{"formula": "pristine Ru(0001)", "case": "reaction HfCp(NMe2)3 → Hf(C5H5)(NMe2)2* + NMe2* (HfCp(NMe2)3 = (cyclopentadienyl)tris(dimethylamido)hafnium) at a full inhibitor layer of methanethiol (bound by MeSH → CH3S* + ½ H2; 6.3 per nm²), less one molecule per cell,, 1.57 nm² periodic slab model", "xc": "r2SCAN+rVV10", "remark": "the inhibitors move aside, over an unknown barrier", "transition-state Bader charge of the reacting Ru atom [e]": 0.24, "transition-state Bader charge of the reacting Hf atom [e]": 2.31, "transition-state Bader charge of the reacting N atom [e]": -1.10}